Computed values

We ran PBEsol on HSE06 geometries on Zr on Si's site in β-Si3N4 (space group P63/m) (charge -1, spin 1/2, about Cs symmetry, nucleus: Si with 4 N at 1.72 to 1.76 Å, 3.58 Å from the atom with the most spin, mean of 2 alike) and found that its Voronoi atomic spin population ρ is 0.006 electrons.
When a gold substitutional on silicon in quartz (SiO2) (space group P3_221) (charge 0, spin 1/2, about C1 symmetry, nucleus: O with 1 Si at 1.65 Å and 1 Au at 1.88 Å, with the most spin) is calculated with r2SCAN on HSE06 geometries, the Voronoi atomic spin population ρ is 0.306 electrons.
When interstitial Au in diamond cubic Si (space group Fd-3m) (charge 0, spin 1/2, about Td symmetry, nucleus: Si with 4 Si at 2.35 to 2.36 Å, 4.55 Å from the atom with the most spin, mean of 12 alike) is calculated with r2SCAN on HSE06 geometries (remark: this charge is never the stable one; probably depends on the cell's size), the Voronoi atomic spin population ρ is 0.011 electrons.
We ran PBEsol on HSE06 geometries on the fluorine–fluorine complex (F(O)–F(i)) in monoclinic HfO2 (space group P2_1/c) (charge +1, spin 1/2, on the O site with 3 Hf at a mean 2.08 Å, about C1 symmetry, nucleus: Hf with 7 O at 2.05 to 2.24 Å, 3.06 Å from the atom with the most spin) (remark: a lower, rearranged state exists) and found that its Voronoi atomic spin population ρ is -0.005 electrons.